Crystal & System & Method & Remark & Result \\
\hline
Rh_3/1T-PtSe₂ (monolayer) & lowest heaped or upright form & r2SCAN+rVV10 & - & minimum Rh–Rh distance within the cluster 2.40 Å; shortest adsorbate–Se(surface) distance 2.36 Å; total Bader charge of the cluster 0.28 e; cluster net spin magnetic moment from Hirshfeld analysis 2.6 μB; adhesion energy from a single-point free-cluster reference at the supported geometry (positive if bound) 5.13 eV \\
3-atom Rh cluster on bare Si0.5Ge0.5(100), with buckled dimers (p(2×2)) & lowest form found, including any reaction with the surface & r2SCAN+rVV10 & may include a change of the surface itself; an atom lies within the surface; it reacts with the surface, and a lower structure may well be missing & minimum Rh–Rh distance within the cluster 3.04 Å; shortest adsorbate–Si(surface) distance 2.27 Å; total Bader charge of the cluster -2.90 e; cluster net spin magnetic moment from Hirshfeld analysis 0.0 μB; adhesion energy from a single-point free-cluster reference at the supported geometry (positive if bound) 15.15 eV \\